Experimentally, Cs2O (R-3m) has a density of 4.65 g/cm³ and a cohesive energy of 2.58 eV per atom (heats of formation). According to r²SCAN+rVV10, Cs2O (Fm-3m) has a volumetric mass density of 5.20 g/cm^3, a formation energy with respect to competing phases of 62 meV per atom and an energy of cohesion of 2.60 eV/atom. At the r²SCAN level, NiFe5O8 (R-3m) shows a volumetric mass density of 5.35 g/cm^3, a formation energy with respect to competing phases of -6 meV per atom, an energy of cohesion of 5.24 eV/atom and a density of states at the Fermi level of 0.35 per eV per atom. At the r²SCAN level, Ni2GeSi (P21/m) shows a volumetric mass density of 7.19 g/cm^3, a formation energy with respect to competing phases of 33 meV per atom, an energy of cohesion of 4.83 eV/atom and a density of states at the Fermi level of 0.27 per eV per atom. According to r²SCAN+D4, (S4N4)(SF2)4 (I-4) has a volumetric mass density of 2.30 g/cm^3 and a formation energy with respect to competing phases of 475 meV per atom. According to r²SCAN, MnFeAs (Pnma) has a volumetric mass density of 6.86 g/cm^3, an energy of cohesion of 3.78 eV/atom and a density of states at the Fermi level of 0.282 per eV per atom. According to r²SCAN, chalcopyrite MgSiAs2 (I-42d) has a volumetric mass density of 3.59 g/cm^3, a formation energy with respect to competing phases of -21 meV per atom and an energy of cohesion of 3.45 eV/atom. According to r²SCAN, K2PtF4 (I4/mmm) (NSP calculation) has a volumetric mass density of 4.53 g/cm^3. According to r²SCAN, Fe2SbO6 (P21) has a volumetric mass density of 5.69 g/cm^3, a formation energy with respect to competing phases of 20 meV per atom and an energy of cohesion of 4.74 eV/atom. At the r²SCAN level, LuCoNi2B2 (Cmmm) shows a volumetric mass density of 9.75 g/cm^3, a formation energy with respect to competing phases of 13 meV per atom, an energy of cohesion of 5.62 eV/atom and a density of states at the Fermi level of 0.32 per eV per atom. According to r²SCAN, YCo2 (P63/mmc) has a volumetric mass density of 7.31 g/cm^3, a formation energy with respect to competing phases of 54 meV per atom, an energy of cohesion of 4.60 eV/atom and a density of states at the Fermi level of 0.74 per eV per atom. At the GGA-PBE level, CuGaBr4 (I-4) shows a volumetric mass density of 3.74 g/cm^3, a formation energy with respect to competing phases of -38 meV per atom and an energy of cohesion of 2.62 eV/atom. At the r²SCAN level, BaThI6 (R-3) shows a volumetric mass density of 4.65 g/cm^3, a formation energy with respect to competing phases of 30 meV per atom and an energy of cohesion of 3.58 eV/atom. At the GGA-PBE level, CaMnC (P42/mmc) shows a volumetric mass density of 3.48 g/cm^3, a formation energy with respect to competing phases of 255 meV per atom, an energy of cohesion of 4.34 eV/atom and a density of states at the Fermi level of 0.42 per eV per atom. According to r²SCAN, Mn2(CO3)F2 (C2) has a volumetric mass density of 3.24 g/cm^3, a formation energy with respect to competing phases of 96 meV per atom and an energy of cohesion of 5.12 eV/atom. According to r²SCAN, NaAgF2 (P63/mmc) has a volumetric mass density of 5.31 g/cm^3, a formation energy with respect to competing phases of -1 meV per atom and an energy of cohesion of 3.48 eV/atom. According to r²SCAN, La2HgO2Cl4 (P-4m2) has a volumetric mass density of 5.23 g/cm^3, a formation energy with respect to competing phases of 52 meV per atom and an energy of cohesion of 4.69 eV/atom.